Pd7Sr3B2 [No. 166] by r²SCAN -> avg. Bader charge (Sr) 1.33 e, avg. Bader charge (Pd) -0.59 e, avg. Bader charge (B) 0.08 e
K4Pa3Si4O17 [C2/m] by HSE -> theoretical band-gap energy 0.85 eV
Mo3B2 [P4/mbm] by r²SCAN -> closest B–B contact distance 1.91 angstrom, shortest Mo–B distance 2.35 angstrom
NiAs-type MgSe [No. 194] by r²SCAN -> Eg (r2SCAN, no SOC) 3.13 eV [measured: MgSe (zinc blende, F-43m): band gap 4.05 eV (300 K)]